one-shot HSE06 on r²SCAN+rVV10 orbitals and geometries predicts that a slab model of the orthorhombic Pca21 ZrO2 (101) surface (free-standing, 8 cation layers) (polar axis c, with 2 H2O taken up on each face per 37 Å² cell) (remark: this method missed its lab check; it may have no barrier to the lower form; sensitive to the arrangement of H; only metastable; the k-mesh can miss a band edge) has an ionisation potential from the bulk valence band maximum at the positively polarised face of 5.72 eV and a depth of the bulk valence band maximum below the vacuum level of the negative polar face of 7.67 eV.
r²SCAN+rVV10 predicts that a slab model of the orthorhombic Pca21 Hf0.5Zr0.5O2 (001) surface (free-standing, 6 cation layers) (polar axis c, Hf and Zr in alternate planes, with 1 × (NH2⁻ added on the positive face and H⁺ added on the negative face) per 26 Å² cell) (remark: not checked against measurements; sensitive to the arrangement of H; the k-mesh can miss a band edge) has an ionisation energy of the positively polarised face of 5.12 eV, an ionization energy of the negative polar surface of 6.35 eV, an electron affinity (positive polarization face) of 1.54 eV, an electron affinity (negative polarization face) of 2.77 eV and a computed E_g (counting any surface states) of 3.58 eV.
one-shot HSE06 on r²SCAN+rVV10 orbitals and geometries gives a free-standing (101) film of 8 cation layers cut from polar orthorhombic (Pca21) HfO2 (polar axis c, with 1 H2O taken up on each face per 36 Å² cell) (remark: this method missed its lab check; it may have no barrier to the lower form; sensitive to the arrangement of H; only metastable; the k-mesh can miss a band edge) an ionisation potential from the bulk valence band maximum at the positively polarised face of 6.63 eV and a depth of the bulk valence band maximum below the vacuum level of the negative polar face of 8.90 eV.